Task: estimate the PBEsol result for Au2CuSnTe4 (I-42m).
Answer: average DOS within approximately ±0.4 eV of the Fermi level 0.408 states/eV per atom

Task: estimate the PBEsol result for a neutral Sr-on-Ca antisite (next to 2 Ba and 6 Sr) in Ca3Sr2Ba2 (#166) (28-atom cell).
Answer: average DOS within approximately ±0.4 eV of the Fermi level 1.393 states/eV per atom